DFT results

1. beta-tungstic oxide (Pbcn, no. 60), -0.5% [100] uniaxial strain: BEEF-vdW calculated smallest direct gap 1.570 eV [experimental value: unstrained WO3 (P21/c): smallest direct gap = 3.5 eV (direct optical gap, photoelectrochemical)]
2. ordered Zn0.5Hg0.5Se (Cm, no. 8), -1% [001] uniaxial strain: MACE-MPA-0 (machine-learned potential) (remark: without LO-TO splitting) top optical phonon 193 cm⁻¹
3. ordered Mg1.5Zn0.5GeO4 (Cm, no. 8): HSE06 hybrid DFT (remark: doubtful: it includes the strain energy of another functional's geometry) energy of mixing from Mg2GeO4 and Zn2GeO4 in the Cmc21 structure -0.354 meV/atom
4. AgLaSi (I41md, no. 109): r2SCAN meta-GGA lattice constant a 4.323 Å, lattice constant c 15.31 Å, density 6.379 g/cm³, mean distance to the nearest neighbour 2.775 Å
5. CuInTe2 (Pmn21): DFT-LDA (remark: doubtful: it includes the strain energy of another functional's geometry) energy of formation -0.2 eV per atom [experimental value: CuInTe2 (I-42d): formation enthalpy = -107.1 kJ/mol, or -0.2775 eV/atom]
6. AgCo2Ru (P3m1, no. 156), at p = 6 GPa: DFT-LDA net moment 0.7 μB per atom
7. AuCs2Cl (Cmcm, no. 63): r2SCAN+rVV10 hole mass (harmonic mean over directions) 0.469 m_e
8. ordered ZnS0.5Se0.5 (P3m1, no. 156), +1.5% [0001] uniaxial strain: HSE06 hybrid DFT calculated band gap 2.6 eV
9. Sc2SbBi (P63/mmc, no. 194): SevenNet-l3i5 (machine-learned potential) energy of formation -0.8 eV per atom
10. Sr2TiRuO6 (Fm-3m): MACE-MPA-0 (machine-learned potential) bulk modulus 161 GPa
11. CrCuCoS4 (P222, no. 16): BEEF-vdW net moment 0.3 μB per atom
12. ZnHfO3 (R3c): r2SCAN+D3(BJ)-ATM energy of formation -2.9 eV per atom
13. Ba4Se3SI4 (C2, no. 5): r2SCAN meta-GGA (remark: doubtful) mean electron mass 0.61 electron masses
14. Ba2OTe (P4/nmm): DFT (PBEsol) (remark: without LO-TO splitting) top optical phonon 378 cm⁻¹
15. In6S2Se2Te5 (C2/m, no. 12), constrained to the Sb6S2Se2Te5 lattice: r2SCAN+D3(BJ) mean distance to the nearest neighbour 2.715 Å, mean distance from the In site to its first shell of neighbours 2.906 Å
16. Ag3K3P2 (R-3m, no. 166): r2SCAN meta-GGA static permittivity 12
17. ZnMg5O6 (P-6m2, no. 187), biaxially strained by +1% in the (11-20) plane: rigid-ion Morse (force field) energy relative to the unstrained cell 1.012 meV/atom, mean in-plane stress, positive in tension 1.454 GPa
18. CrRb2Br4 (I4/mmm, no. 139): HSE06 hybrid DFT largest spin moment on one atom 3.727 μB
19. NiTlF6 (R-3, no. 148): r2SCAN meta-GGA density of states within about 0.2 eV of the Fermi level 0.361 states/eV per atom, spin polarisation near the Fermi level 100 %, largest spin moment on one atom 0.943 μB
20. Al3Ni5 (Cmmm, no. 65), +2% biaxial strain in (100), no Poisson relaxation: HSE06 hybrid DFT (remark: without LO-TO splitting) top optical phonon 381 cm⁻¹
21. Pt2AgZn (Pmm2): SevenNet-0 (machine-learned potential) energy of formation -0.2 eV per atom
22. ordered HgSe0.5Te0.5 (R3m, no. 160), biaxially strained by +3% in the (11-20) plane: HISS calculated band gap 0.0 eV
23. CaSnF4 (P4/mmm, no. 123): r2SCAN meta-GGA volume 15 Å³ per atom
24. AlGa2P2As (P-3m1, no. 164): DFT (PBEsol) volume 17 Å³ per atom
25. W2MoN3 (R32, no. 155): PET-MAD-S 1.6 (machine-learned potential) elastic constant C44 94.98 GPa, Poisson's ratio (Hill average) 0.324, longitudinal speed of sound in a polycrystal 5.996 km/s, transverse speed of sound in a polycrystal 3.060 km/s, elastic Debye temperature 472.3 K
26. CsPSSe2 (Immm, no. 71): DFT (PBEsol) elastic Debye temperature 120.4 K
27. CsGeH3 (R3m, no. 160): PET-OMAD-S (machine-learned potential) energy of formation -0.2 eV per atom
28. ZnMg2O3 (P-6m2, no. 187), biaxially strained by +2% in the (0001) plane: r2SCAN meta-GGA volume 11 Å³ per atom
29. ordered In0.5Ga0.5S0.75Se0.25 (Cm, no. 8), biaxially strained by +3% in the (100) plane: DFT-LDA calculated band gap 0.2 eV
30. Cd3Be2SSe4 (Imm2, no. 44): DFT (PBEsol) lowest optical phonon at the zone centre (negative if imaginary) 39.85 cm⁻¹, mean electronic relative permittivity 6.867, long-wavelength refractive index (mean over directions) 2.620
31. BiBaKI6 (P312, no. 149): r2SCAN meta-GGA (remark: doubtful: two programs disagree under PBEsol) mean electron mass 0.90 electron masses
32. Ta4Nb3 (P6/mmm), -2.4% biaxial strain in the (0001) plane: r2SCAN meta-GGA density of states within about 0.2 eV of the Fermi level 0.777 states/eV per atom, energy relative to the unstrained cell 21.94 meV/atom, mean in-plane stress, positive in tension -8.960 GPa